First-principles data

r2SCAN run on L12 trinickel aluminide, Li(Ni), 1-in-24 replacement finished: a = 3.530 Å, ⟨d⟩ from the doped site to its 12 NNs = 2.511 Å, lattice volume change on a per-atom basis = 0.264 %